Simulation summary

| formula | symmetry | case | functional | calculated E_g [eV] |
|---|---|---|---|---|
| orthorhombic Zr2NbVC2N2 | Pmm2 | superlattice period 1 + 1 | r²SCAN-L | 0.0 |
| La2Lu2SiGeO | I4mm | 1 + 1 superlattice | HSE12s | 0.0 |
| rhombohedral CrO2 (chromium(IV) oxide) | R3m | - | hybrid DFT (HSE06) | 0.6 |
| Ca2Al2Ga2SnGe | Cmmm | 1 + 1 superlattice | hybrid DFT (HSE06) | 0.0 |